* CoBiSe (space group #31): HSEsol elastic Debye temperature 334.1 K
* WRu3Cu2 (space group #123): r2SCAN volume 13.4 Å³ per atom
* CsCd2BO3BrCl (space group #146): r2SCAN hole mass (harmonic mean over directions) 2.181 m_e
* Cd3STe2 (space group Imm2): PBEsol (remark: without LO-TO splitting) top optical phonon 264 cm⁻¹
* Mg2Cu3In (space group Cmmm): PET-OMat-S (machine-learned potential) lowest optical phonon at the zone centre (negative if imaginary) 49.35 cm⁻¹
* MgZnO2 (space group #186), P = 6 GPa: rigid-ion Morse (force field) volume 11.4 Å³ per atom
* AgCuHgSnS4 (space group #82): r2SCAN lattice constant a 5.737 Å, lattice constant c 11.15 Å, density 5.604 g/cm³, mean distance to the nearest neighbour 2.378 Å, shortest distance from Sn to its first shell of neighbours 2.439 Å, longest distance from Sn to its first shell of neighbours 2.439 Å
* AgTlI4 (space group #82), P = 3 GPa: EV93 calculated band gap 0.86 eV